First-principles data

| Compound | Symmetry | Case | Functional | Remark | Result |
|---|---|---|---|---|---|
| As1 In1 S3 | No. 62 | vacant In site | r2SCAN+rVV10 with HSE06 band edges | further charges may be stable | (3+/+) CTL above the VBM 0.82 eV; (3+/+) CTL below the CBM 0.84 eV; (+/−) CTL above the VBM 0.86 eV; (+/−) CTL below the CBM 0.80 eV |
| Cu2 O14 Sr9 Zn4 | No. 12 | vacant O site, Wyck. 4i, x/a = 0.08, y/b = 0, z/c = 0.59 | DD-RSH-CAM | - | (−/2−) CTL above the VBM 4.74 eV; (−/2−) CTL below the CBM 0.05 eV |
| cubic magnesium germanide | - | Li-for-Mg substitution | r2SCAN with HSE06 band edges | - | acceptor ionization energy (0/−) 0.02 eV; (0/−) CTL below the CBM 0.49 eV |
| Cu2InAlSe4 | I-4 | Ni on Cu's site, site 2a at 0 0 0 | HSE | - | (+/0) CTL above the VBM 0.48 eV; donor ionization energy (+/0) 0.99 eV |